DFT results

Within PBEsol, Rb4In4Po3Te (space group Cm) is found to have a V/N of 40.2 A^3/atom. Mo₂TiS₂Se₄ (space group P3m1, no. 156) was studied in HSE06+D3(BJ), where its DOS within ~0.2 eV of E_F equals 0.137 states/eV per atom. Within HSE12, In₅Ag (space group I4/mcm, no. 140) (external pressure of 3 GPa) is found to have a V/N of 23.7 A^3/atom. Pd₄CoFeSi₁₀ (space group C2/m, no. 12) was studied in PBEsol, where its magnetization M equals 0.02 μB/atom. Sb₂Se₂Te (space group R3m, no. 160) (+3.6% [112̄0]/[0001] shear strain) was studied in rev-vdW-DF2, where its theoretical direct band gap equals 0.316 eV. In₄PtIrBa₂ (space group Amm2, no. 38) (uniaxial [010] strain of +2%, laterally clamped) was studied in PBEsol, where its E(ε) − E(0) equals 3.391 meV per atom and its σ_uniaxial (tensile > 0) equals 2.173 GPa. Within LDA, 2H delafossite copper aluminum oxide (ε_[112̄0] = +2.4%, uniaxial) is found to have an electron band mass of 0.70 m₀. LiN3 (space group R-3m) (+2.25% shear strain between [0001] and [1-100]) was studied in SCAN+rVV10, where its E(ε) − E(0) equals -0.379 meV per atom and its shearing stress (τ) equals -0.798 GPa. W2Mo3Ni (space group Pmmm) was studied in r2SCAN, where its formation enthalpy equals 0.37 eV atom⁻¹. IrRuSc₂ (space group Fm3̄m, no. 225) was studied in HSE06, where its bulk modulus equals 170 GPa. Within r²SCAN+rVV10, SnCdSi₂O₆ (space group R3̄, no. 148) is found to have a m_h* (harmonic average over directions) of 0.847 m₀. KCsTeF₆ (space group P312, no. 149) was studied in SevenNet-l3i5 (machine-learned potential), where its V/N equals 24.4 A^3/atom. Within HSE06+D3(BJ), Sn₂VSe₆ (space group C2/m, no. 12) is found to have a largest atomic spin magnetic moment of 1.441 Bohr magnetons. Rb₆H₄ClF (space group C2/m, no. 12) was studied in r²SCAN+D3(BJ), where its formation enthalpy equals -1.04 eV atom⁻¹. Within PBEsol, SnGeSi₄C₄ (space group Cm, no. 8) (external pressure of 3 GPa) is found to have a DOS within ~0.2 eV of E_F of 0.088 states/eV per atom. TiSe₃ (titanium triselenide) (space group Cmcm, no. 63) was studied in mBEEF (remark: doubtful: the gap is so narrow that the bands may be crossed or inverted), where its theoretical direct band gap equals 0.288 eV.